Simulation summary

formula & space group & system & functional & result \\
\hline
cubic perovskite BaMoO$_{3}$ & - & - & DFT-PBE & density of states within about 0.2 eV of the Fermi level 0.377 states/eV per atom \\
ScCrFeCoO$_{6}$ & R3 & [1$\bar{1}$00], [0001] shear strain component = +0.75% & DFT-PBEsol & magnetic moment 0.80 μB/atom \\
ordered P$_{2}$S$_{1.5}$Se$_{1.5}$ & Cm & (001) plane strained biaxially by +2.4%, remaining dimensions unchanged & PBE+D3(BJ) & mean distance to the nearest neighbour 2.318 Å; shortest distance from Se to its first shell of neighbours 2.311 Å; longest distance from Se to its first shell of neighbours 2.597 Å \\
Pb$_{3}$Cd$_{3}$S$_{2}$Se$_{4}$ & P4mm & - & PET-MAD-S 1.6 (machine-learned potential) & volume 25.6 Å³/atom \\